First-principles data

otherwise unpassivated Si(001)-2×1 with one Ge surface layer, band of the twist of SiH2 bonded to two Ge (one mode per cell) at the reacting site before the step SiH2* → SiH* + H* (bridging neighbouring atoms of two dimers in one row (Ge and Ge)), cell area 2.4 nm² by r²SCAN+rVV10 (remark: not checked against measurements) -> integrated IR absorption intensity per cell, polarised along the surface normal 0.0 km/mol
(0001) face of beta-Si₃N₄ carrying 6.0 OH sites and 6.0 NH sites per nm², band of the Si-O stretch of OH bonded to Si (one mode per cell) at the reacting site after the step O-H* + SiMe3(NMe2) → O-SiMe3* + HNMe2, cell area 1.5 nm² by GGA-PBEsol (remark: not checked against measurements; the product may have lower forms) -> integrated IR absorption intensity per cell, polarised along the surface normal 29 km/mol
α-cristobalite SiO2(101) with 4.9 single silanols per nm², band of the symmetric N-C stretch of CH3 bonded to N (mixed with the rock of CH3 bonded to N; Si-N stretch of N bonded to two C and Si; the higher in wavenumber of 2 such; one mode per cell) at the reacting site after the step O-SiMe3* + SiH(NMe2)3 → O-SiH(NMe2)2* + SiMe3(NMe2) (earlier: SiMe3(NMe2) binds at O-H and loses NMe2 as HNMe2), 1.6 nm² cell by rev-vdW-DF2 (remark: not checked against measurements; the product may have lower forms) -> integrated IR absorption intensity per cell, polarised along the surface normal 21 km/mol
hydroxylated (-111) surface of monoclinic HfO₂ with 2.3 terminal OH/nm² and 2.3 bridging OH/nm², band of the antisymmetric C-H stretch of CH2 bonded to Al and C (mixed with the antisymmetric C-H stretch of CH3 bonded to C; one mode per cell) at the reacting site after the step O-H* + AlEt3 → O-AlEt2* + C2H6, cell area 1.3 nm² by rev-vdW-DF2 (remark: not checked against measurements; the product may have lower forms) -> integrated IR absorption intensity per cell, polarised along the surface normal 0.0 km/mol
a-InGaZnO₄ terminated by OH at an areal density of 6.9 nm⁻², band of the Ga-O stretch of OH bonded to Ga (the lower in wavenumber of 2 such; one mode per cell) at the reacting site before the step O-H* + O-AlMe2* → (O)2AlMe* + CH4 (earlier: AlMe3 monomer binds at O-H and loses Me as CH4), cell area 1.2 nm² by rev-vdW-DF2 (remark: not checked against measurements; one small patch, and a learned potential made the glass) -> integrated IR absorption intensity per cell, polarised along the surface normal 6.3 km/mol
hydroxylated α-Al2O3(0001), with 15.3 bridging OH per nm², band of the O-H stretch of weakly hydrogen-bonded OH bonded to two Al (the 2nd highest in wavenumber of 3 such; 2 modes per cell) at the reacting site after the step Ru(dmbd)(CO)3 → Ru(dmbd)(CO)2* + CO (dmbd = 2,3-dimethylbutadiene), 1.4 nm² cell by rev-vdW-DF2 (remark: not checked against measurements; the product may have lower forms) -> integrated IR absorption intensity per cell, polarised along the surface normal 33 km/mol
hydroxylated (0001) face of La₂O₃ in the hexagonal phase with an areal density of 10.0 OH per nm², band of the symmetric La-O stretch of OH bonded to Hf and two La (mixed with the antisymmetric La-O stretch of O bonded to Hf and three La; skeletal bend at Hf bonded to two Cl and four O; one mode per cell) at the reacting site after the step O-HfCl3* + H2O → O-HfCl2(OH)* + HCl (earlier: HfCl4 binds at O-H and loses Cl as HCl), cell area 1.2 nm² by r²SCAN+rVV10 (remark: not checked against measurements; one of several forms of this termination; the product may have lower forms; less sure, as it couples to atoms that were held) -> integrated IR absorption intensity per cell, polarised along the surface normal 15 km/mol
clean Rh(111), band of the symmetric Rh-C stretch of CH3 bonded to two Rh (one mode per cell) at the reacting site after the step AlMe3 → AlMe2* + Me*, cell area 1.0 nm² by GGA-PBEsol (remark: not checked against measurements; the product may have lower forms) -> integrated IR absorption intensity per cell, polarised along the surface normal 0.1 km/mol